formula & space group & case & functional & remark & surface energy σ [J/m2] \\
\hline
CuAl₂PN₄ & Pmn2₁, #31 & (230) face & DFT-r2SCAN & - & 1.97 \\
TlLuF₆ & R-3, #148 & (01-15) face & DFT-r2SCAN & perhaps lowered by a distortion & 0.65 \\
ScAl7O12 & Pc & (100) surface, another cut & DFT-r2SCAN & - & 1.71 \\
Sc₂GaTe & P6₃/mmc, #194 & (10-12) face & DFT-r2SCAN & - & 1.04 \\
Ti₃Ta₂Ir₃O & P6₃/mcm, #193 & (0001) face & DFT-PBEsol & - & 2.40 \\
La₂Al₄O₉ & Pbam, #55 & (021) face & DFT-r2SCAN & - & 1.16 \\
BaNd₂CuO₅ & P4/mbm, #127 & (101) face & DFT-r2SCAN & - & 1.10 \\
Y3Ni3Ir & R-3 & (14-50) surface, no spin & DFT-r2SCAN & - & 1.30 \\
calcium dioxide & Pa-3, #205 & (100) face & r2SCAN+rVV10 & - & 0.86 \\
Ti(OH)₄ & Fdd2, #43 & (011) face & r2SCAN+U+rVV10 & - & 0.56 \\
NbCoCuIn & F-43m, #216 & (221) face & DFT-r2SCAN & - & 1.91 \\
HfPt₅Be & P4/mmm, #123 & (112) face & DFT-r2SCAN & - & 2.07 \\